DFT-HSE06 predicts that ordered MgSn₀.₅Ge₀.₅As₀.₅P₁.₅ (space group P1) (remark: doubtful: it includes the strain energy of another functional's geometry) has a ΔH_mix relative to Mg₂SnGeP₄ (I-4) and Mg₂SnGeAs₄ (I-4) of 2.378 meV/atom.